Q: What does RPA@r2SCAN give for purple plague (AuAl2) (Fm-3m)?
A: The energy of formation is -0.44 eV/atom.
As measured, it has a formation enthalpy of -30.2 kcal/mol (298 K).

Task: estimate the AM05 result for PtAu2In (I-4m2).
Answer: volume 17.3 Å³/atom

Q: What does r2SCAN+rVV10 give for Sc2RhZn (P4/mmm)?
A: The density of states within about 0.2 eV of the Fermi level is 0.506 states/eV per atom.

Q: What does DFT-PBEsol give for Al2Se5 (I4/m) (-0.5% biaxial strain in the (001) plane)?
A: The lowest optical phonon at the zone centre (negative if imaginary) is 99.16 cm⁻¹, the mean electronic relative permittivity is 10.42, the long-wavelength refractive index (mean over directions) is 3.228 and the birefringence (extraordinary less ordinary index) is -0.826.